DFT results

| Compound | Space group | Functional | Energy of formation [eV/atom] |
|---|---|---|---|
| BiSb3Te6 | Cm | PBE+D3(BJ) | -0.15 |